Simulation summary

- IrAl(110)/Pca2_1-HfO2(001)/IrAl(110) heterostructure under short-circuit boundary conditions, 8 cation planes thick, CsCl-type IrAl strained to fit the film, abrupt single-domain model, polarization counted from cubic fluorite, polarized from bottom to top, with one O moved from the film's outermost layer into the electrode at the top interface, one per 79 Å², neutral cell: r²SCAN+rVV10 (remark: not checked against measurements) distance from the vacancy to the nearest O atom after relaxation 2.21 Å, distance from the vacancy to the nearest Ir atom after relaxation 1.95 Å, distance from the vacancy to the nearest Hf atom after relaxation 1.87 Å, distance from the vacancy to the nearest Al atom after relaxation 2.92 Å, distance from the moved O to the nearest Ir after relaxation 2.07 Å, distance from the moved O to the nearest Al after relaxation 1.81 Å